Crystal  Space group  System  Method  Remark  Result
VTiZrN$_3$  P3m1, no. 156  -  r2SCAN meta-GGA  -  D(E) averaged from about 0.4 eV below to about 0.4 eV above E$_F$ 0.553 states/eV per atom
Ni$_3$Co$_2$Si$_{10}$  Immm, no. 71  biaxial ε$_∥$ = -1.2%, (001) plane  r2SCAN meta-GGA  -  D(E) averaged from about 0.4 eV below to about 0.4 eV above E$_F$ 0.146 states/eV per atom; strain-induced change in total energy 4.285 meV per atom; average in-plane stress (tensile positive) -4.544 GPa
Sr4PdCuZn2  P-6m2  -  vdW-DF3-opt2  -  D(E) averaged from about 0.4 eV below to about 0.4 eV above E$_F$ 0.693 states/eV per atom
Fe$_2$MnSiGe  P2/m, no. 10  -  r2SCAN+rVV10  -  D(E) averaged from about 0.4 eV below to about 0.4 eV above E$_F$ 0.588 states/eV per atom; spin polarisation of the electronic states near the Fermi level -30.66 %; largest local spin magnetic moment μ$_{spin}$ 3.434 μ_B
Mo$_3$Cr$_3$Si$_2$  R$\bar{3}$, no. 148  P = 2.5 GPa  DFT (PBEsol)  -  D(E) averaged from about 0.4 eV below to about 0.4 eV above E$_F$ 0.605 states/eV per atom
RuMnNb$_4$  Pmma, no. 51  -  DFT (PBEsol)  -  D(E) averaged from about 0.4 eV below to about 0.4 eV above E$_F$ 0.751 states/eV per atom; energy relative to the ordered Pmmn structure 4.433 meV per atom
W10O29  P2/m  +3.6% shear strain between [001] and [010]  HSE06 hybrid DFT  doubtful: the cell isn't fully relaxed  D(E) averaged from about 0.4 eV below to about 0.4 eV above E$_F$ 0.086 states/eV per atom; strain-induced change in total energy 2.809 meV per atom; shear stress 2.308 GPa
Nb$_2$ScLuSi$_2$  Pmma, no. 51  -  r2SCAN meta-GGA  -  D(E) averaged from about 0.4 eV below to about 0.4 eV above E$_F$ 0.723 states/eV per atom
Co$_6$Mo$_7$  R$\bar{3}$m, no. 166  -  r2SCAN+SOC  -  D(E) averaged from about 0.4 eV below to about 0.4 eV above E$_F$ 0.974 states/eV per atom
Pd$_{18}$Re$_2$MgLi$_3$  I4mm, no. 107  -  HSE03  -  D(E) averaged from about 0.4 eV below to about 0.4 eV above E$_F$ 0.739 states/eV per atom
FeMoV$_3$Ti$_3$  R$\bar{3}$, no. 148  -  r2SCAN meta-GGA  -  D(E) averaged from about 0.4 eV below to about 0.4 eV above E$_F$ 1.133 states/eV per atom
La2CoGa8  P4/mmm  on the lattice of Lu2CoGa8  DFT-LDA  -  D(E) averaged from about 0.4 eV below to about 0.4 eV above E$_F$ 0.362 states/eV per atom
Ni$_2$CoSb$_8$  P$\bar{1}$, no. 2  -  HSE06 hybrid DFT  -  D(E) averaged from about 0.4 eV below to about 0.4 eV above E$_F$ 0.351 states/eV per atom
Sr2Ni4Mg3Zn3  P2/m  -  HISS  -  D(E) averaged from about 0.4 eV below to about 0.4 eV above E$_F$ 0.373 states/eV per atom
ZrMo3S8  Imm2  +2% biaxial strain in the (010) plane  DFT-LDA  doubtful: the average over energy may be far from the value at the Fermi level itself, and can even change the other way  D(E) averaged from about 0.4 eV below to about 0.4 eV above E$_F$ 0.329 states/eV per atom
Rh$_4$Y$_3$CeP$_4$  C2, no. 5  biaxial ε$_∥$ = -1%, (001) plane  HSE06 hybrid DFT  doubtful: the average over energy may be far from the value at the Fermi level itself, and can even change the other way  D(E) averaged from about 0.4 eV below to about 0.4 eV above E$_F$ 0.447 states/eV per atom
Ta6NbWC4N4  Fmm2  +2% uniaxial strain along [010], other dimensions held  DFT (PBEsol)  -  D(E) averaged from about 0.4 eV below to about 0.4 eV above E$_F$ 0.447 states/eV per atom; strain-induced change in total energy 7.736 meV per atom; longitudinal stress in uniaxial tension (+) or compression (−) 11.28 GPa
TiMo$_2$WSe$_8$  P3m1, no. 156  +1.2% uniaxial strain parallel to [11$\bar{2}$0]  BEEF-vdW  -  D(E) averaged from about 0.4 eV below to about 0.4 eV above E$_F$ 0.203 states/eV per atom; strain-induced change in total energy 1.220 meV per atom; longitudinal stress in uniaxial tension (+) or compression (−) 1.489 GPa
Nb$_{11}$Ta  Immm, no. 71  biaxial ε$_∥$ = +0.5%, (010) plane  r2SCAN meta-GGA  -  D(E) averaged from about 0.4 eV below to about 0.4 eV above E$_F$ 1.391 states/eV per atom; strain-induced change in total energy 0.331 meV per atom; average in-plane stress (tensile positive) 0.681 GPa
Al$_2$Fe$_3$Si$_4$  Cmcm, no. 63  -  DFT-LDA  -  D(E) averaged from about 0.4 eV below to about 0.4 eV above E$_F$ 0.308 states/eV per atom
Al$_2$Sr$_4$C  I4$_1$/amd, no. 141  -  DFT (PBEsol)  -  D(E) averaged from about 0.4 eV below to about 0.4 eV above E$_F$ 0.911 states/eV per atom
TiCr$_4$Se$_8$  P$\bar{3}$m1, no. 164  -  r2SCAN meta-GGA  -  D(E) averaged from about 0.4 eV below to about 0.4 eV above E$_F$ 0.319 states/eV per atom; spin polarisation of the electronic states near the Fermi level 48.40 %; largest local spin magnetic moment μ$_{spin}$ 3.016 μ_B
Ni9GeSb2  P4/mmm  -2% uniaxial strain along [001]  MVS  -  D(E) averaged from about 0.4 eV below to about 0.4 eV above E$_F$ 0.650 states/eV per atom
NbCrN$_2$  Cm, no. 8  -  OFR2  -  D(E) averaged from about 0.4 eV below to about 0.4 eV above E$_F$ 0.189 states/eV per atom; largest local spin magnetic moment μ$_{spin}$ 2.436 μ_B